First-principles data

compound; symmetry; system; functional; electronic density of states near the Fermi level (within about 0.2 eV) [states/eV per atom]
MgReSbBi; I4/mmm; -; AM05; 0.775
BiTaS2Se2; P3m1; pressure: 4.5 GPa; DFT (LDA); 0.643